Calculated properties

Task: estimate the r²SCAN+rVV10 result for a surface O atom (bonded to 3 Mo, and to Hf of the adsorbate; 0.2 Å above the adsorbate-free surface's top heavy atom; one of 2 alike) beside reacted Hf(OtBu)4 (split into C12H27HfO3 (on O) and C4H9O (on Mo)) on Mo(110) with one threefold-site O atom per two top-layer Mo atoms (2×1 periodicity) (coverage 0.55 per nm²) (remark: other products may be lower).
Answer: shortest bond length O-Mo 2.07 Å, longest bond length O-Mo 2.19 Å and bond length O-Hf (to the adsorbate) 2.35 Å